Q: What does PET-OMAD-S (machine-learned potential) give for MgZnTe2 in I-42d (-1% biaxial strain in the (110) plane) (remark: without LO-TO splitting)?
A: The highest Γ-point phonon frequency is 257 1/cm.

Q: What does DFT (r2SCAN) give for CdRu3SiGe in I4/mmm (on the lattice of Ru3ZnSiGe) (remark: without LO-TO splitting)?
A: The highest Γ-point phonon frequency is 377 1/cm.